DFT results

amorphous In-Ga-Zn oxide (In:Ga:Zn = 1:1:4), Zn atom (bonded to 4 O; 3.69 Å from the defect) at an O vacancy holding one H (charge -1; as H on metal; the missing O was bonded to 4 Zn; nearest metals Zn at 1.1 Å, Zn at 1.6 Å, Zn at 2.2 Å, Zn at 3.2 Å and Zn at 3.3 Å) / r²SCAN (remark: such values missed their lab check; a learned potential made the glass; metals trap two of the electrons, and in HSE06 such forms are almost never as stable as charge +1; includes a lasting rearrangement of the glass) / QCC C_Q for Zn-67 -22.9 MHz / electric field gradient asymmetry parameter 0.31
α-quartz SiO2 (P3221), B on Si's site, with the pure elements as reservoirs / HSE06 (remark: a lower state may be missing; not checked against measurements) / defect formation energy E^f for a mid-gap Fermi level 2.70 eV / defect charge state q (EF at midgap) -1 e / energy of formation for net charge +3 with the electron chemical potential at the VBM 2.57 eV / energy of formation for net charge 0 with the electron chemical potential at the VBM 4.80 eV / energy of formation for net charge -1 with the electron chemical potential at the VBM 6.61 eV
tetragonal (P42/nmc) Hf0.5Zr0.5O2 co-doped with Al on 6.25% and Y on 6.25% of the cation sites, with compensating vacancies on 3.12% of the O sites, σ = 0, single SQS configuration, Hf14Zr14Al2Y2O62 / PBEsol (remark: not checked against measurements; the tetragonal cell is distorted, and is tetragonal only on average) / shortest cell edge in the pseudocubic setting 5.085 Å / intermediate pseudocubic lattice parameter 5.091 Å / pseudocubic long-axis length 5.136 Å
a-InGaZnO4, Ga atom (bonded to 5 O; 3.99 Å from the defect) at an O vacancy holding one H (charge -1; as H on metal; the missing O was bonded to 1 Ga and 2 Zn; nearest metals Ga at 1.7 Å, Zn at 1.9 Å, Zn at 2.1 Å, Ga at 3.2 Å and Ga at 3.6 Å) / LAK on r2SCAN geometries (remark: such values missed their lab check; a learned potential made the glass; it may ionize in a larger cell; metals trap two of the electrons, and in HSE06 such forms are almost never as stable as charge +1) / ⁷¹Ga quadrupole coupling C_Q (eQV_zz/h) 22.6 MHz
WOF2/t-WSi2(112) (Si-terminated) / detailed balance with unit sticking on rev-vdW-DF2 (remark: this method missed its lab check on binding energies; some starts fell apart, so it may be short-lived) / log10 k_des (s⁻¹) at 200 °C -18.0 / log10 k_des (s⁻¹) at 300 °C -11.7 / log10 k_des (s⁻¹) at 400 °C -7.3
Janus WSSe homobilayer with atomic sequence Se-W-S-S-W-Se and stacking sequence AbA BcB from bottom to top, stacking listed bottom to top, anions in uppercase, under an out-of-plane electric field D/ε0, positive pointing up, fixed atomic positions, step = top minus bottom vacuum potential, excluding the drop of the applied field itself / LDA (remark: not checked against measurements) / potential step at an applied field of 2 V/nm 2063.6 mV
gaseous RuF3(NH2)⁻, quartet, anion of: amidotrifluororuthenium / ωB97X-D3(BJ) / shortest distance from the central ruthenium atom to a ligand fluorine atom 1.906 Å / longest Ru(center)–F(ligand) distance 1.937 Å / ruthenium–nitrogen distance 1.943 Å / min ∠F-Ru-F 92 degrees / maximum F-Ru-F angle 177 degrees / smallest angle between Ru–F and Ru–N bonds at the same Ru atom 88 degrees
gas-phase dissociative ionization e⁻ + SnF4(NCMe) → SnF4⁺ + MeCN + 2 e⁻, NCMe: acetonitrile / PBE0-D3(BJ)//ωB97X-D3(BJ) (remark: not checked against measurements) / thermodynamic energy threshold E_thr at 0 K 14.60 eV
Al(C2H5)I2 adsorbate on Al3Ta(110), Al-terminated / rev-vdW-DF2 (remark: this method missed its lab check on binding energies) / ΔG of adsorption at 200 °C and a pressure of 10 Pa, harmonic adsorbate model -0.82 eV / ΔG of adsorption at 300 °C and a pressure of 10 Pa, harmonic adsorbate model -0.53 eV / ΔG of adsorption at 400 °C and a pressure of 10 Pa, harmonic adsorbate model -0.25 eV
amorphous Al2O3 surface bearing 7.2 OH groups per nm², inhibitor layer of (dimethylamino)dimethyl(octyl)silane (bound by SiMe2(nOct)(NMe2) + H* → SiC10H23* + C2H7N), 1.11 nm² surface unit cell, packing density 0.9 molecules/nm² / r2SCAN+rVV10 (remark: one patch of a glass that a learned potential made; the slab has a lower form) / θ_vdW 0.63 / maximum gap diameter, d_max 4.0 Å / ⟨z_top⟩ of the adsorbed molecules relative to the surface 3.6 Å
the gas-phase reaction HfCp2Cl2 + SiF(OH)(OSiH3)2 → Hf(OSiF(OSiH3)2)Cp2Cl + HCl, second reactant: a molecular model of a silanol beside a fluoride; surface modeled: silica / transition-state theory with Eckart tunneling on PW6B95-D3(BJ)//ωB97X-D3(BJ) (remark: not checked against measurements; overstated, as the saddle lies below the reactants) / log10 of the bimolecular rate constant in cm³/(molecule·s) at 100 °C (high-pressure limit) -17.7 / log10 of the bimolecular rate constant in cm³/(molecule·s) at 200 °C (high-pressure limit) -17.8 / log10 of the bimolecular rate constant in cm³/(molecule·s) at 300 °C (high-pressure limit) -17.8 / log10 of the bimolecular rate constant in cm³/(molecule·s) at 400 °C (high-pressure limit) -17.8
gas-phase reaction [ScCl3]2 → 2 ScCl3 / r2SCAN-D4//PBE0-D3(BJ) (remark: not checked against measurements) / dissociation enthalpy at 298 K 195.7 kJ mol⁻¹
adsorbate-free Cu (111) facet, S atom (in CH3S; bonded to C, and to 2 Cu of the surface; one of 2 alike) of reacted Me2S2 (split into 2 × CH3S (on Cu)), areal coverage of 1.14 per square nanometer / PBEsol ΔSCF on r2SCAN+rVV10 geometries (remark: not checked against measurements; other products may be lower) / core-level S 2p3/2 binding-energy shift (relative to S bonded to C and S in gaseous Me2S2, after adding the adsorbate-free surface's work function) -2.50 eV
the aqueous cleavage of the Si-Si bond of Si(SiH3)(OH)F-SiH3 (a cluster model of silicon) by OH⁻, 3 further explicit waters, etchant at 1 mol/L, associative path / ωB97M-V/C-PCM//B3LYP-D4 (remark: this method missed its lab check) / reactant-complex free energy at 25 °C, referenced to the free reactants -28.0 kJ mol⁻¹ / first transition-state Gibbs energy referenced to infinitely separated reactants (silicon–oxygen bond formation and 2 hydrogen transfers, 25 °C) 8.9 kJ mol⁻¹ / ΔG for forming the first intermediate, an adduct, from the separate reactants at 25 °C -30.8 kJ mol⁻¹ / Gibbs free energy of TS2 (Si–Si bond cleavage) relative to the separated reactants at 25 °C -20.3 kJ mol⁻¹ / G_rel of intermediate 2 after bond scission and attachment of a new group to the center (25 °C, reference: separated reactants) -37.6 kJ mol⁻¹ / G_rel of the 3rd TS (H transfer, T = 25 °C, zero at separated reactants) -36.4 kJ mol⁻¹
the reaction MoCl* + H* → Mo* + HCl* on Mo(321) / RPBE//rev-vdW-DF2 (remark: this method puts whole depositions too far uphill) / reaction energy with each species adsorbed separately 2.66 eV
reaction CoCl(CO)(g) + e⁻ → Co(CO)(g) + Cl⁻(g) / r2SCAN-D4//ωB97X-D3(BJ) (remark: not checked against measurements) / thermodynamic energy threshold E_thr at 0 K 1.12 eV
single Ne atom on freestanding graphene with one O-substituted nanopore (six-carbon ring removed, all 6 rim C atoms replaced) / r2SCAN+rVV10 / ZPE correction to the energy of the transition state for passing through, relative to the free gas 0.013 eV
MoP2 (Cmc21) / RPBE//rev-vdW-DF2 (remark: not checked against measurements) / E_f (from solid Mo and black phosphorus) -0.52 eV per atom
m-ZrO2(-111) hydroxylated with 4.5 bridging OH nm⁻², reaction O-H* + Ru(EtCp)2 → O-Ru(EtCp)* + EtCpH (Ru(EtCp)2 = bis(ethylcyclopentadienyl)ruthenium) at a full inhibitor layer of 3-hexyne (bound by hexyne + H* → C6H11*; 3.0 per nm²), less one molecule per cell,, simulation cell cross-section 1.33 nm² / HSE06-D3(BJ)//r2SCAN+rVV10 (remark: not checked against measurements; the reference layer relaxed to a lower form) / apparent activation energy relative to the separated reactants 1.43 eV / activation energy from the adsorbed state 2.23 eV / transition-state destabilization by the inhibitor (positive if raised), inhibited minus uninhibited surface at their respective best sites 0.64 eV / reaction energy from the separated reactants to the adsorbed products 1.31 eV / reaction energy to the fully separated products, referenced to the separated reactants 2.34 eV
ScBr3 on Al/Sc-terminated Al3Sc(111) / r2SCAN+rVV10//rev-vdW-DF2 (remark: the same calculation in rev-vdW-DF2 missed its lab check) / binding energy to the surface (negative if bound) -3.36 eV / energy of formation from Sc(s), HBr(g) and H2(g) -8.00 eV
adsorbed H2Se on bare Ru(0001), molecular adsorbate, areal density 0.99 nm⁻² / r2SCAN+rVV10 (remark: at best metastable, as a reacted form is lower in r2SCAN+rVV10) / adsorption-induced deformation energy of the surface 0.05 eV / deformation energy of the adsorbate 0.01 eV / ΔE_int of the deformed adsorbate and slab -1.27 eV / non-local van der Waals contribution to the adsorption energy -0.27 eV / ΔE_ZPE on adsorption 0.05 eV / highest harmonic vibrational frequency of the adsorbate 2251 cm-1
bare (0001) face of cobalt, reaction [C5H7O2]* + Hf(NMe2)4 → NMe2* + [C5H7O2]Hf(NMe2)3* (Hf(NMe2)4 = tetrakis(dimethylamido)hafnium) at a full inhibitor layer of acetylacetone (enol) (bound by Hacac → C5H7O2* + ½ H2; 2.7 per nm²), 1.47 nm² surface unit cell, gas-phase pressure of 10 Pa / transition-state theory on r2SCAN+rVV10 (remark: not checked against measurements; a higher saddle may lie on the way; an unconfirmed saddle; with estimated vibrations) / log10 of the prefactor of the reaction from the adsorbed state in s⁻¹ at 250 °C 9.9 / log10(k/s⁻¹) from the adsorbed state at 250 °C -17.9
bare Rh(111), C atom (bonded to 3 H and Si; C-Si 1.89 Å) of intact adsorbed SiMe4, coverage 1.01 per nm² / r2SCAN ΔSCF on r2SCAN+rVV10 geometries (remark: not checked against measurements) / core-level C 1s binding-energy shift (relative to C bonded to 3 H and Si in gaseous SiMe4, after adding the adsorbate-free surface's work function) -1.30 eV / initial-state part of the C 1s shift (relative to C bonded to 3 H and Si in gaseous SiMe4, after adding the adsorbate-free surface's work function) 1.39 eV / final-state (screening) part of the C 1s shift (relative to C bonded to 3 H and Si in gaseous SiMe4, after adding the adsorbate-free surface's work function) -2.69 eV
wurtzite-structure AlN with 4.17% of its cation sites occupied by Dy, 0 GPa, Al46Dy2N48 quasirandom supercell, single configuration, one polar domain / HSE06 (remark: not checked against measurements) / piezoelectric stress constant e33 1.59 C/m² / piezoelectric stress constant e31 -0.62 C/m² / piezoelectric stress constant e15 -0.34 C/m² / effective thin-film piezoelectric coefficient e31,f -1.13 C/m²